GeSb₂Se₂Te₂ (space group R3m, No. 160), neutral Te vacancy (VTe) (3-fold site), 28-atom simulation cell by DFT-HSE06 → computed widest gap near the Fermi level 0.415 eV, computed gap between filled and empty levels 0.415 eV